DFT results

[PBEsol+DMFT] (001) Fe5Co6Si surface (space group Immm), d_slab = 5.9 Å: largest long-lived d-shell local moment in the paramagnetic state = 2.657 μ_B, largest equal-time local magnetic moment of any d shell = 2.837 μ_B
[PBEsol+DMFT] Ca2MnNi3As4 (space group C222), scandium substitutional on calcium (Sc_Ca), substitution level 1/6: largest long-lived d-shell local moment in the paramagnetic state = 3.414 μ_B, largest equal-time local magnetic moment of any d shell = 3.580 μ_B
[PBEsol+DMFT] (001) palladium phosphide sulfide surface (space group P213), d_slab = 5.8 Å: largest long-lived d-shell local moment in the paramagnetic state = 0.039 μ_B, largest equal-time local magnetic moment of any d shell = 0.886 μ_B, mass enhancement factor = 1.031
[PBEsol+DMFT] FeSn2 (space group I4/mcm), Ir substituting for Fe, 1 in 8 (remark: not the ground state): largest long-lived d-shell local moment in the paramagnetic state = 1.743 μ_B, largest equal-time local magnetic moment of any d shell = 2.268 μ_B
[PBEsol+DMFT] Au6Zn8Sn (space group R-3), cobalt substitutional on zinc (Co_Zn) (6-fold site), substitution level 1/16: largest long-lived d-shell local moment in the paramagnetic state = 1.891 μ_B, largest equal-time local magnetic moment of any d shell = 1.973 μ_B
[PBEsol+DMFT] Ti5Te (space group Cmmm): largest long-lived d-shell local moment in the paramagnetic state = 0.616 μ_B, largest equal-time local magnetic moment of any d shell = 1.766 μ_B, mass enhancement factor = 1.366
[PBEsol+DMFT] IrCo2Ga (space group F-43m), zinc substitutional on cobalt (Zn_Co) (next to 4 Co and 4 Ir), substitution level 1/16: largest long-lived d-shell local moment in the paramagnetic state = 1.789 μ_B, largest equal-time local magnetic moment of any d shell = 1.983 μ_B
[PBEsol+DMFT] ScMnF5 (space group C2/c): largest long-lived d-shell local moment in the paramagnetic state = 4.914 μ_B, largest equal-time local magnetic moment of any d shell = 4.923 μ_B
[PBEsol+DMFT] antiperovskite Co3InN, cadmium substitutional on indium (Cd_In), substitution level 1/7: largest long-lived d-shell local moment in the paramagnetic state = 0.602 μ_B, largest equal-time local magnetic moment of any d shell = 1.505 μ_B
[PBEsol+DMFT] Ni4B4ClF19 (space group C2) (remark: not the ground state): largest long-lived d-shell local moment in the paramagnetic state = 1.936 μ_B, largest equal-time local magnetic moment of any d shell = 1.952 μ_B
[PBEsol+DMFT] manganese mononitride (space group I4/m): largest long-lived d-shell local moment in the paramagnetic state = 0.471 μ_B, largest equal-time local magnetic moment of any d shell = 2.071 μ_B, mass enhancement factor = 1.642
[PBEsol+DMFT] Cs4CrSeS3 (space group Cm): largest long-lived d-shell local moment in the paramagnetic state = 2.108 μ_B, largest equal-time local magnetic moment of any d shell = 2.557 μ_B
[PBEsol+DMFT] epsilon-Fe5Al8, osmium substitutional on iron (Os_Fe) (13-fold site), substitution level 1/10: largest long-lived d-shell local moment in the paramagnetic state = 1.725 μ_B, largest equal-time local magnetic moment of any d shell = 2.227 μ_B
[PBEsol+DMFT] (100) SrRuPF surface (space group P4/nmm), d_slab = 14.0 Å: largest long-lived d-shell local moment in the paramagnetic state = 0.123 μ_B, largest equal-time local magnetic moment of any d shell = 1.426 μ_B, mass enhancement factor = 1.106
[PBEsol+DMFT] Fe4Pt3Pd (space group P4/mmm), neutral vacancy on the palladium sublattice (V_Pd), 32 atoms/cell: largest long-lived d-shell local moment in the paramagnetic state = 2.654 μ_B, largest equal-time local magnetic moment of any d shell = 2.863 μ_B
[PBEsol+DMFT] MnFe5Co6 (space group Immm): largest long-lived d-shell local moment in the paramagnetic state = 3.375 μ_B, largest equal-time local magnetic moment of any d shell = 3.575 μ_B
[PBEsol+DMFT] (10-10) CoIn8 surface (space group P-62m), d_slab = 6.7 Å: largest long-lived d-shell local moment in the paramagnetic state = 0.432 μ_B, largest equal-time local magnetic moment of any d shell = 1.442 μ_B, mass enhancement factor = 1.295
[PBEsol+DMFT] Co2P2O7 (space group P21/c), neutral O vacancy (site 1 of 4), 44-atom cell (remark: not the ground state): largest long-lived d-shell local moment in the paramagnetic state = 2.904 μ_B, largest equal-time local magnetic moment of any d shell = 2.921 μ_B
[PBEsol+DMFT] RuIrO4 (space group Cmmm): largest long-lived d-shell local moment in the paramagnetic state = 0.370 μ_B, largest equal-time local magnetic moment of any d shell = 1.507 μ_B
[PBEsol+DMFT] CaNd2Ni4Ga2 (space group C2/m): largest long-lived d-shell local moment in the paramagnetic state = 0.055 μ_B, largest equal-time local magnetic moment of any d shell = 1.001 μ_B, mass enhancement factor = 1.174
[PBEsol+DMFT] SrRu2O6 (space group P-31m): largest long-lived d-shell local moment in the paramagnetic state = 0.787 μ_B, largest equal-time local magnetic moment of any d shell = 1.854 μ_B
[PBEsol+DMFT] MgV2O4 (space group R3m), Au substituting for Mg (4-fold site), 1 in 4: largest long-lived d-shell local moment in the paramagnetic state = 1.945 μ_B, largest equal-time local magnetic moment of any d shell = 2.160 μ_B
[PBEsol+DMFT] Fe2CoGe (space group F-43m), (110) surface, 4.0 Å film: largest long-lived d-shell local moment in the paramagnetic state = 2.534 μ_B, largest equal-time local magnetic moment of any d shell = 2.755 μ_B
[PBEsol+DMFT] (010) MnRh3Pt surface (space group P21/m), d_slab = 7.6 Å (remark: not the ground state): largest long-lived d-shell local moment in the paramagnetic state = 4.004 μ_B, largest equal-time local magnetic moment of any d shell = 4.098 μ_B